crystal & symmetry & method & mean density of states in a window of roughly ±0.4 eV centred on E$_F$ [states/eV per atom] \\
\hline
Cu3SbS4 & Pmn21 & HISS & 0.000 \\